Calculated properties

## IrAl [Pm-3m], migration of the argon interstitial, p(Ar) = 1 bar, dilute-solution approximation, compound formation neglected
r²SCAN+rVV10 + harmonic transition-state theory on rescaled r²SCAN geometries and vibrations results
remark: not checked against measurements; the real crystal is probably full of vacancies, unlike this ideal one; the small cell strains the interstitial, raising its energy; the small cell strains the saddle, raising its energy
log10 permeability in atoms/(m·s) at 100 °C: -193.5
log10 permeability in atoms/(m·s) at 400 °C: -100.4
log10 permeability in atoms/(m·s) at 800 °C: -57.2

## Si(NHSiH3)(OH)2-NHSiH3 + NH4⁺/HF2⁻ reaction in water (Si–N cleavage, silicon nitride cluster model), 1 M pre-complexed etchant, +3 explicit H2O, associative route
ωB97M-V/SMD//B3LYP-D4 results
remark: this method missed its lab check
electronic energy of the post-reaction complex with respect to the separated reactants: -92.2 kJ mol⁻¹

## protolytic elimination of HCl from In(NH2)2Cl + NH3 to form In(NH2)3 in the gas phase
ωB97X-D3(BJ) results
distance between the In and Cl atoms of the reacting bond in the first reactant: 2.32 angstrom
BO_Mayer(In–Cl) of the reacting bond in reactant 1: 0.96
net charge on the In atom in reactant 1 by Hirshfeld partitioning: 0.69 e
H–N bond length (reacting bond, second reactant): 1.01 angstrom
MBO(H–N) for the reacting bond in the second reactant: 1.00

## reaction WO2Cl2(g) + 2 H2(g) + 2/3 NH3(g) → W(s) + 1/3 N2(g) + 2 HCl(g) + 2 H2O(g)
CCSD(T) with measured sublimation enthalpies results
Δ_rH(298 K): 0.75 eV

## perovskite-phase BaTiO3 with Sr occupying 1 of the Ba sites and Hf occupying 1 of the Ti sites in 8 formula units, single stress-free SQS, space group R3m, pseudocubic axes a ≤ b ≤ c, single-domain response at 0 K and constant strain
PBEsol results
remark: the same calculation in r2SCAN+rVV10 missed its lab check; the cell is polar, so this may be a frozen ferroelectric's response
⟨ε_s⟩: 48.2
static κ along the a axis: 48.2
b-axis static dielectric constant: 48.2
static k value in the c direction: 48.2

## HfO2 (orthorhombic, Pca21, polar) with 3.12% of the anions replaced by N and 3.12% by H, fully relaxed Hf32O60N2H2 supercell, single-domain, x_1 along the long axis and x_3 along P, with P referenced to fluorite
HSE06 results
remark: not checked against measurements
elastic constant C11: 385 GPa
elastic constant C22: 417 GPa
elastic constant C33: 420 GPa
elastic constant C23: 135 GPa
elastic constant C13: 110 GPa
elastic constant C12: 144 GPa

## Nb2N [P-31m], migration of the fluorine interstitial, direction of maximum diffusivity, which lies in the (001) plane
RPBE + harmonic transition-state theory on rescaled r²SCAN geometries and vibrations results
remark: not checked against measurements; the barrier for three-dimensional diffusion is at rougher settings; one hop wasn't confirmed by a DFT saddle, so a barrier may be higher
base-10 logarithm of the diffusivity D (m²/s) at 100 °C: -13.5
base-10 logarithm of the diffusivity D (m²/s) at 400 °C: -10.5
base-10 logarithm of the diffusivity D (m²/s) at 800 °C: -9.1
effective activation energy of diffusivity, −k_B d(ln D)/d(1/T), at 400 °C: 0.50 eV
common logarithm of the diffusion frequency factor D₀ in m²/s at 400 °C: -6.7

## interstitial H near the interface of ZrO2/SiO2 on Si(001), 1.6 Å into the amorphous ZrO2 from interface 3, the second interface of SiO2 with ZrO2, bonded to 1 O at charge +1, bonded to 2 Zr at charge -1
TASK results
remark: one site in one model; shallow levels aren't counted; its depth differs with its charge
equilibrium charge state at E_F = E_VBM of Si: 1 e
equilibrium defect charge for the Fermi level at E_C of Si: -1 e

## (2×1) Si0.5Ge0.5(100) with one fluorine atom chemisorbed on each atom of the surface dimers, etch step F2(g) → F (on a further Ge) + F (on the site's neighbour Si and a further Ge), with the surface's Si-Ge parted (the first reaction of F2 near the Si-Si back bond of (*Si)2SiF2; once the site has reacted with 1 F2), near the site: one Si that starts bonded to Si at 2.33, Ge at 2.39, Ge at 2.39 and Ge at 2.40 Å, 1.22 nm² cell
transition-state theory on RPBE//r²SCAN+rVV10 results
remark: r2SCAN+rVV10 missed its lab check on barriers; another bond may react more easily; one random arrangement of the alloy
decadic logarithm of the barrier-crossing frequency per vacant site in s⁻¹ from the gas at 1 Torr and 25 °C: -3.2
decadic logarithm of the barrier-crossing frequency per vacant site in s⁻¹ from the gas at 1 Torr and 250 °C: -0.4
decadic logarithm of the barrier-crossing frequency per vacant site in s⁻¹ from the gas at 1 Torr and 600 °C: 1.2

## the reaction CH2C(O)CHC(CH)O* → CH2C(O)CHCO* + CH* on Pt(111)
harmonic transition-state theory on RPBE//rev-vdW-DF2 results
log10 of the forward rate constant in s⁻¹ at 200 °C: 3.8
log10 of the forward rate constant in s⁻¹ at 300 °C: 5.4
log10 of the forward rate constant in s⁻¹ at 400 °C: 6.5
log10 of the site-normalized backward rate constant in s⁻¹ at unit coverages, 300 °C: -1.3

## wurtzite GaN, As_N-Li_Ga associate, charge 0, atom: Li with 3 N at 1.91 to 1.94 Å, 1 As at 2.39 Å and 2 Ga at 2.55 Å, part of the defect
r²SCAN results
remark: HSE06 may give another structure
ground-state Bader charge of Li: 0.81 e

## amorphous In-Zn mixed oxide with a molar In-to-Zn ratio of 5:1, O atom (bonded to 2 In and 2 Zn; 3.44 Å from the defect) at an O vacancy holding one H (charge +1; as H on metal; the missing O was bonded to 2 In and 2 Zn; nearest metals Zn at 1.9 Å, In at 2.2 Å, In at 2.3 Å, Zn at 2.7 Å and In at 3.8 Å)
r²SCAN results
remark: such values missed their lab check; a learned potential made the glass
C_Q (e²qQ/h) of ¹⁷O: 2.64 MHz
η_Q: 0.86

## amorphous Al2O3 on an amorphous In3GaZn2O8 substrate, Ga atom (bonded to 4 O at 1.89 to 2.01 Å and 1 F at 1.95 Å; bonded to the added F; 1.1 Å into the amorphous In3GaZn2O8 from the interface) at an O vacancy with added 2 F (charge 0; 0.7 Å into the amorphous In3GaZn2O8 from the interface) in a stack
HSE06 results
remark: one small model of the interface
ground-state Ga partial charge from intrinsic atomic orbitals: 1.09 e

## (100)-oriented NiO with a clean surface, etch step SF4(g) → F (on 1 Ni) + SF3 (on 2 Ni and 1 O), with the surface's Ni-O parted (SF4 breaking its S-F bond), 1.38 nm^2 surface supercell
rev-vdW-DF2//r²SCAN+rVV10 results
remark: not checked against measurements; no Hubbard U; the path starts from an adduct; the saddle covers only a later part of the step
E_a from the adsorbed state: 0.39 eV
TS energy relative to separated reactants: -0.45 eV
highest overall barrier between any state and a later state on the energy profile: 0.39 eV

## Mn at the Σ5(001) twist GB in fcc Cu, substitutional at Cu site, 1.56 solute atoms/nm²
LDA + Landauer transport results
remark: the same calculation in r2SCAN missed its lab check on pure metals' clean boundaries; what a magnetic solute adds depends strongly on the functional; may not be converged
RA of the spin-up channel alone: 0.326 fΩ m²
RA of the spin-down channel alone: 0.593 fΩ m²

## hydroxylated monoclinic HfO2(-111), with 2.3 terminal OH and 2.3 bridging OH per nm², surface Hf atom (bonded to 6 O, and to O of the adsorbate; 1.9 Å below the adsorbate-free surface's top heavy atom; one of 2 alike) beside the adsorbed product of the step W(CO)6 → W(CO)5* + CO, coverage 0.76 per nm²
HSE06 ΔSCF on r²SCAN+rVV10 geometries results
remark: its lab check passed, but had no case like this; its calibration, in a metal, may not carry over; the product may have lower forms; less sure for a transition metal in a compound
Hf 4f7/2 binding energy (referenced to the vacuum level of the adsorbate-free surface, calibrated to one measured line): 21.50 eV

## amorphous In-Zn mixed oxide with a molar In-to-Zn ratio of 1:5, Zn atom (bonded to 4 O; 3.73 Å from the defect) at an O vacancy (charge 0; the missing O was bonded to 1 In and 3 Zn; nearest metals Zn at 1.5 Å, Zn at 2.0 Å, Zn at 2.4 Å, In at 2.5 Å and Zn at 3.1 Å)
r²SCAN results
remark: not checked against measurements; a learned potential made the glass; with the core hole its sign may differ
initial-state Zn 1s core-level binding energy shift relative to the Zn average in the defect-free film: -0.07 eV
change in the atom's initial-state Zn 1s binding energy on introducing the defect: 0.09 eV

## Cl on O's site in amorphous In-Ga-Zn oxide (In:Ga:Zn = 1:3:2), at an O site originally bonded to Ga at 1.85 Å, In at 2.09 Å, In at 2.09 Å
HSE06 (relaxed in HSE06) results
remark: a learned potential made the glass; not checked against measurements; one site in one model; one of its charges may have a lower form
transition level (1-/1+) below E_c: -0.26 eV

## Si-I, Zn_Si-O_i associate, overall spin moment 0 μB when the defect charge is 0, 1 μB when it is -1, metastable arrangement when it is 0
HISS results
remark: from an extrapolated curve; such barriers missed their lab check, and real ones can be far lower
classical electron trapping barrier from configuration-coordinate potential energy curves, defect charge 0 before capture: 0.02 eV

## wurtzite-phase CdS (P6_3mc) with an Ga concentration of 2.8×10²⁰ cm⁻³ (1.39% of the Cd sites), periodically arranged neutral impurities, cell dimensions from r2SCAN+rVV10 for the undoped crystal, no spin-orbit interaction
r²SCAN results
remark: not checked against measurements
Fermi level relative to the conduction band minimum of the undoped host at the same electron concentration with a jellium background: 0.680 eV

## single La impurity atom in a borosilicate glass of composition four B to 15 Si, charge +1, Fermi level at the gap centre, ⟨lowest-energy site⟩ averaged over the simulation cells
PBEsol on r²SCAN geometries results
remark: not checked against measurements; the glass is a bond-switching model
E_sol vs. bulk La: -1.04 eV
formation energy with μ_La set to the energy of an isolated La atom: -5.79 eV

## bare (110)-oriented In0.5Ga0.5As surface, recoil ejection of In from the surface, cell 1.46 nm², 0 K, In lying 0.71 Å below the highest atom (3 In-As bonds to the surface) recoiling with 6.46 eV at 25° from the outward normal, azimuth random and open, single trajectory
r²SCAN molecular dynamics results
F_restoring on In at t = 19.12 fs: 1.79 eV/Å
F_restoring on In at t = 37.14 fs: 2.15 eV/Å
F_restoring on In at t = 57.15 fs: 0.87 eV/Å
F_restoring on In at t = 82.14 fs: 0.76 eV/Å
F_restoring on In at t = 104.88 fs: 0.86 eV/Å
F_restoring on In at t = 129.34 fs: 0.82 eV/Å

## amorphous mixed oxide of indium, gallium and zinc in the atomic proportions 10:1:1, O atom (bonded to 3 In; 2.36 Å from the defect) at interstitial H (charge -1; as a hydroxyl; nearest metals In at 2.7 Å, In at 2.8 Å, Zn at 2.9 Å, In at 3.2 Å and In at 3.3 Å)
r²SCAN results
remark: not checked against measurements; a learned potential made the glass; it may ionize in a larger cell; metals trap two of the electrons, and in HSE06 such forms are almost never as stable as charge +1; without the cell's charged background, about 0.2 eV higher per unit of positive charge; with the core hole its sign may differ
initial-state O 1s core-level binding energy shift relative to the O average in the defect-free film: 0.16 eV
change in the atom's initial-state O 1s binding energy on introducing the defect: -0.05 eV

## capacitor at V = 0 (film: wurtzite AlN (0001), both electrodes: TiN (111) with Ti termination), 8 cation planes thick, rock-salt TiN strained to fit the film, abrupt single-domain model, with 2/3 N added for each outermost cation at its top interface, polarized away from the top interface
r²SCAN+rVV10 results
remark: the same calculation in HSE06 missed its lab check; an electrode reconstructed
electron barrier height for polarization directed away from the interface: 3.14 eV
Φ_n (P pointing toward the interface): 2.53 eV
hole injection barrier at the electrode from which the polarization points away: 1.77 eV
hole barrier height for polarization directed toward the interface: 2.38 eV